trigonal B3N2P [P3m1]; DFT-PBEsol; elastic constant C33 668.3 GPa; elastic constant C44 179.4 GPa; Poisson's ratio (Hill average) 0.201; Vickers hardness (empirical estimate) 28.51 GPa; longitudinal speed of sound in a polycrystal 12.34 km/s; transverse speed of sound in a polycrystal 7.550 km/s
trigonal Nb2Si3C5 [P3m1]; DFT-PBEsol; elastic constant C33 386.9 GPa; elastic constant C44 60.19 GPa; Poisson's ratio (Hill average) 0.294; longitudinal speed of sound in a polycrystal 8.478 km/s; transverse speed of sound in a polycrystal 4.577 km/s; elastic Debye temperature 668.1 K
trigonal BaRu2O6 [P-31m]; DFT-PBEsol; elastic constant C33 89.97 GPa; elastic constant C44 32.73 GPa; Poisson's ratio (Hill average) 0.345; longitudinal speed of sound in a polycrystal 5.060 km/s; transverse speed of sound in a polycrystal 2.460 km/s; elastic Debye temperature 337.3 K
rhombohedral ordered GaTe0.25Se0.25S0.5 [R3m]; rVV10; elastic constant C33 37.89 GPa; elastic constant C44 8.32 GPa; Poisson's ratio (Hill average) 0.273
tetragonal NiZnAl4 [I41/amd]; DFT-PBEsol; elastic constant C33 175.8 GPa; elastic constant C44 60.55 GPa; Poisson's ratio (Hill average) 0.273; longitudinal speed of sound in a polycrystal 6.494 km/s; transverse speed of sound in a polycrystal 3.631 km/s; elastic Debye temperature 478.2 K
V2MoSi [P42/mmc]; DFT-PBEsol; elastic constant C33 431.6 GPa; elastic constant C44 113.2 GPa; Poisson's ratio (Hill average) 0.267; longitudinal speed of sound in a polycrystal 7.498 km/s; transverse speed of sound in a polycrystal 4.226 km/s; elastic Debye temperature 592.2 K
Zn3Ru [P63/mmc]; DFT-PBEsol; elastic constant C33 269.7 GPa; elastic constant C44 41.02 GPa; Poisson's ratio (Hill average) 0.340; longitudinal speed of sound in a polycrystal 4.991 km/s; transverse speed of sound in a polycrystal 2.458 km/s; elastic Debye temperature 347.3 K
tetragonal YSc2GaN [P4/mmm]; DFT-PBEsol; elastic constant C33 244.8 GPa; elastic constant C44 68.72 GPa; Drude plasma energy (mean over directions) 3.085 eV; Drude plasma energy (in the basal plane) 3.049 eV; Drude plasma energy (along c) 3.158 eV; resistivity times mean free path, ρλ (mean over directions) 20.15 10⁻¹⁶ Ω m²
Sr2IrZn [R3m]; DFT-PBEsol; elastic constant C33 23.25 GPa; elastic constant C44 4.33 GPa; Drude plasma energy (mean over directions) 3.619 eV; Drude plasma energy (in the basal plane) 3.582 eV; Drude plasma energy (along c) 3.690 eV; resistivity times mean free path, ρλ (mean over directions) 16.96 10⁻¹⁶ Ω m²
rhombohedral La2Al2S [R-3m]; DFT-PBEsol; elastic constant C33 88.80 GPa; elastic constant C44 59.26 GPa; Drude plasma energy (mean over directions) 2.717 eV; Drude plasma energy (in the basal plane) 2.726 eV; Drude plasma energy (along c) 2.701 eV; resistivity times mean free path, ρλ (mean over directions) 32.49 10⁻¹⁶ Ω m²
hexagonal SrAg2Al3 [P6/mmm]; DFT-PBEsol; elastic constant C33 162.6 GPa; elastic constant C44 53.09 GPa; Drude plasma energy (mean over directions) 5.290 eV; Drude plasma energy (in the basal plane) 5.229 eV; Drude plasma energy (along c) 5.409 eV; resistivity times mean free path, ρλ (mean over directions) 15.88 10⁻¹⁶ Ω m²
trigonal SnBi4Se7 [P-3m1]; rVV10; elastic constant C33 49.35 GPa; elastic constant C44 26.93 GPa; Poisson's ratio (Hill average) 0.260